With rev-vdW-DF2 with HSE06 band edges, we obtain for an Y-for-In substitution in zinc blende indium(III) antimonide in F-43m (chemical potentials referenced to the elemental phases) (remark: an unsure finite-size correction; not checked against measurements) a formation energy with Fermi level in mid gap of -0.50 eV and a most stable charge with Fermi level in mid gap of 0.00 e.
With ωB97X-D3(BJ), we obtain for gaseous 1-C4F8⁺ (doublet, cation of: octafluoro-1-butene) a shortest C-F bond length of 1.260 Å, a longest C-F bond length of 1.341 Å, a shortest C-C bond length of 1.423 Å and a longest C-C bond length of 1.565 Å.
With r²SCAN, we obtain for Al0.75Sc0.25N with dual cation substitution by Zn (2.08%) and Si (2.08%) in the layered-hexagonal (h-BN-type) phase, layers held planar (zero stress, one Al34Sc12SiZnN48 special quasirandom structure (SQS)) (remark: not checked against measurements) a lattice constant a of 3.397 Å and a lattice constant c of 4.258 Å.
Calculations on gaseous [InBr3]2 (name: indium tribromide dimer) with binary-encounter-Bethe (BEB) theory on Hartree-Fock orbitals with an ωB97M-V threshold (remark: not checked against measurements) yield a total electron-impact ionization cross section at 100 eV of 27.3 Å², a total electron-impact ionization cross section at 200 eV of 21.2 Å², a total electron-impact ionization cross section at 500 eV of 12.3 Å² and a total electron-impact ionization cross section at 1000 eV of 7.49 Å².